We ran DFT-r2SCAN on a (103)-oriented surface of Zn₂AgLa₃ (#123) (top layer Zn2AgLa3, then Zn2AgLa3) and found that its outward displacement of the outermost La atoms relative to the slab centre is -0.05 Å, its outward displacement of the outermost Zn atoms relative to the slab centre is -0.12 Å and its outward displacement of the outermost Ag atoms relative to the slab centre is -0.20 Å.
When the Co_{Li} defect in AlLiK₂P₂ (#72) is calculated with r²SCAN with HSE06 band edges (remark: further charges may be stable), the zero-phonon line for electron capture in charge state +1 is 1.73 eV, the lattice reorganization energy λ (e⁻ capture, initial q = +1) is 0.47 eV, the mean energy of the phonons coupled to electron capture by a center of charge +1 is 20 meV, the HR factor S, lower limit (e⁻ capture, charge state +1) is 24.0, the classical activation energy for non-radiative electron capture by a centre of charge +1 is 0.84 eV and the Eem (radiative e⁻ capture, initial charge +1) is 1.26 eV.
We ran r²SCAN+rVV10 on a (010)-oriented surface of VSe₄ (#15) (top layer Se, then 2 Se) and found that its magnetization integrated within the sphere around each topmost V atom is 1.17 μB.
When a (001)-oriented surface of RhSr₂O₃ (#71) (top layer O, then Sr) is calculated with DFT-r2SCAN, the specific surface energy is 0.75 J/m2.
We ran DFT-r2SCAN on the Pt_{Si}–Naᵢ pair in diamond cubic silicon (#227) and found that its complex binding energy (Pt_{Si}• + Naᵢ• ⇌ (Pt_{Si}–Naᵢ)••, energy cost of separating the pair) is -0.07 eV, its complex binding energy (Pt_{Si}× + Naᵢ• ⇌ (Pt_{Si}–Naᵢ)•, energy cost of separating the pair) is 0.25 eV and its complex binding energy (Pt_{Si}′ + Naᵢ• ⇌ (Pt_{Si}–Naᵢ)×, energy cost of separating the pair) is 0.52 eV.
We ran DFT-r2SCAN on a (0001)-oriented surface of anti-CdI2-type tantalum hemicarbide (top layer Ta, then C) and found that its outward displacement of the outermost Ta atoms relative to the slab centre is -0.02 Å.
When a (001)-oriented surface of Au₅V (#65) (top layer VAu₂, then 3 Au and, on the other side, top layer 3 Au, then VAu₂) is calculated with DFT-r2SCAN, the average surface energy is 1.21 J/m2 and the isotropic part of the mean tensile surface stress is 2.2 N/m.
When a (111)-oriented surface of Cu₂Ba₂O₃ (#12) (top layer O, then Cu, from the bulk band edges) is calculated with DFT-r2SCAN, the ionisation energy is 3.76 eV.
We ran DFT-HSE06 on the Oᵢ defect in wolframite-type scandium tantalate (#13) and found that its trap level Et − Ev (2+/3+) is 0.41 eV, its trap depth Ec − Et (2+/3+) is 5.41 eV, its trap level Et − Ev (1+/2+) is 1.02 eV, its trap depth Ec − Et (1+/2+) is 4.80 eV, its trap level Et − Ev (0/1+) is 1.07 eV and its trap depth Ec − Et (0/1+) is 4.75 eV.
We ran DFT-r2SCAN on a (10-11)-oriented surface of Be₁₇Nb₂ (#166) (top layer Be, then 4 Be and, on the other side, top layer Be, then 2 Be) and found that its average surface energy is 2.69 J/m2 and its isotropic part of the mean tensile surface stress is 1.7 N/m.
When the Hᵢ defect in ordered PbZr₀.₂Ti₀.₈O₃ (#35) is calculated with r²SCAN with HSE06 band edges, the trap level Et − Ev (1-/1+) is 2.75 eV and the trap depth Ec − Et (1-/1+) is 0.46 eV.
We ran r²SCAN+U on a disordered solid solution of Ni₀.₈₇₅Cu₀.₁₂₅WO₄ (#13) and found that its ⟨dNN(Ni–O)⟩ is 2.06 Å and its ⟨dNN(Cu–O)⟩ is 2.07 Å.
In experiments on the (111) surface of BaF2 (Fm-3m), the surface energy is 0.28 J/m² ((111) face, extrapolated to 0 K, cleavage or contact angle). When a (111)-oriented surface of cubic barium fluoride (top layer F, then Ba) is calculated with DFT-r2SCAN, the specific surface energy is 0.35 J/m2.
We ran r²SCAN with HSE06 band edges on the Ni_{Ga} defect in Ga₅As₃S₃ (#25) (site 1a at 0 0 0, in the growth that favours it most) and found that its formation energy with the Fermi level at midgap is 0.93 eV.
When a (100)-oriented surface of RhAsO₄ (#109) (top layer O, then RhAsO₂, from the bulk band edges) is calculated with DFT-HSE06, the ionisation energy is 7.57 eV.
We ran DFT-r2SCAN on a (111)-oriented surface of Heusler InZrAu₂ (#225) (top layer half a layer of In, then Au) and found that its vacuum work function is 4.65 eV.
We ran r²SCAN with HSE06 band edges on the Alᵢ defect in AlLa₃O₆ (#36) (remark: further charges may be stable) and found that its trap level Et − Ev (1+/3+) is 4.18 eV and its trap depth Ec − Et (1+/3+) is 1.62 eV.
When a (131)-oriented surface of Ni₅O₆ (#12) (top layer O, then Ni₅O₄) is calculated with DFT-r2SCAN, the outward displacement of the outermost O atoms relative to the slab centre is 0.04 Å.
When Mg on Ti's site next to Y on Ti's site in anatase TiO2 (I41/amd) is calculated with DFT-HSE06 (remark: the host may rearrange around Mg_Ti–Y_Ti(+1); a lower state of Mg_Ti–Y_Ti(+1) may be missing; the host may rearrange around Y_Ti(+1)), the complex binding energy (Mg_{Ti}× + Y_{Ti}• ⇌ (Mg_{Ti}–Y_{Ti})•, energy cost of separating the pair) is 0.92 eV.
We ran DFT-r2SCAN on Ta as a dilute alloying solute in Ir₃RuO₈ (#71) (remark: it replaces Ir) and found that its dissolution enthalpy under solute-saturated conditions is 0.77 eV and its change in volume on solute incorporation is 3.9 Å³ per solute atom.
We ran DFT-HSE06 on the Nb_{Hf} defect in Hf₃Ba₄O₁₀ (#139) (site 2a at 0 0 0) and found that its trap level Et − Ev (0/1+) is 3.84 eV, its trap depth Ec − Et (0/1+) is 1.35 eV, its trap level Et − Ev (1-/0) is 4.41 eV and its trap depth Ec − Et (1-/0) is 0.77 eV.
We ran r²SCAN+rVV10 on a (001)-oriented surface of SbS₂ (#12) (top layer Sb, then S) and found that its computed forbidden gap width at the crystal surface is 0.91 eV.
We ran DFT-HSE06 on the Al_{Se} defect in chalcopyrite copper aluminium diselenide and found that its trap level Et − Ev (0/1+) is 0.99 eV, its trap depth Ec − Et (0/1+) is 1.29 eV, its trap level Et − Ev (1-/0) is 1.79 eV and its trap depth Ec − Et (1-/0) is 0.49 eV.
When the Si_{P} defect in AsP (#12) is calculated with r²SCAN+rVV10 with HSE06 band edges (remark: further charges may be stable), the number of unpaired electrons (q = +1) is 0.00 and the number of unpaired electrons (q = 0) is 1.